First-principles data

r²SCAN gives Ca12Zn6Sn (Im-3) an atomic volume of 29.9 Å³/atom.

r²SCAN+rVV10 predicts that SnGeTeSe (R3m) has an atomic volume of 30.1 Å³/atom.

r²SCAN predicts that Ba2Rh2Zn3 (C2/m) has an atomic volume of 22.7 Å³/atom.

r²SCAN+rVV10 gives YbIF (P-62m) an atomic volume of 32.6 Å³/atom.

r²SCAN gives orthorhombic SnPd4Ti3 (Pmma, No. 51) an atomic volume of 16.1 Å³/atom.

r²SCAN+rVV10 predicts that rhombohedral BiLiNa2I6 (R3, No. 146) has an atomic volume of 37.0 Å³/atom.

r²SCAN gives cubic SnCu2 (Fd-3m, No. 227) an atomic volume of 15.3 Å³/atom.

r²SCAN+rVV10 predicts that triclinic Ag2AsSe5 (P1, No. 1) has an atomic volume of 27.4 Å³/atom.

r²SCAN gives monoclinic RuZnLiNa3O6 (C2, No. 5) an atomic volume of 10.5 Å³/atom.

r²SCAN predicts that tetragonal ZnTa8 (I4/mmm, No. 139) has an atomic volume of 17.6 Å³/atom.

r²SCAN gives CoRh2Ir8 (C2/m) an atomic volume of 13.9 Å³/atom.

r²SCAN gives Au8Zn2Sn (C2/m) an atomic volume of 18.1 Å³/atom.

r²SCAN+U predicts that hexagonal NiBe3KF9 (P-6c2, No. 188) has an atomic volume of 12.7 Å³/atom.

r²SCAN predicts that hexagonal CrTa (P63/mmc, No. 194) has an atomic volume of 15.1 Å³/atom.

r²SCAN predicts that La4RhSi (C2/c) has an atomic volume of 29.0 Å³/atom.

r²SCAN predicts that trigonal V2LuK2RbO8 (P-3m1, No. 164) has an atomic volume of 16.3 Å³/atom.

r²SCAN gives cubic Fe3Mn (Pm-3n, No. 223) an atomic volume of 12.2 Å³/atom.

r²SCAN predicts that Cu2AgZn2 (P4/mbm) has an atomic volume of 13.7 Å³/atom.

r²SCAN gives tetragonal Cu3Pd12Ni (P4/mmm, No. 123) an atomic volume of 14.1 Å³/atom.

r²SCAN+rVV10 gives triclinic GeB2O5 (P1, No. 1) an atomic volume of 12.6 Å³/atom.

r²SCAN+rVV10 predicts that monoclinic MnKRbSe2S (C2/m, No. 12) has an atomic volume of 29.6 Å³/atom.

r²SCAN+rVV10 gives monoclinic ZrY2Te4 (C2/m, No. 12) an atomic volume of 31.1 Å³/atom.

r²SCAN gives tetragonal Au4PdCa5 (P4/mmm, No. 123) an atomic volume of 23.1 Å³/atom.

r²SCAN predicts that orthorhombic GaRhNi14 (Amm2, No. 38) has an atomic volume of 10.9 Å³/atom.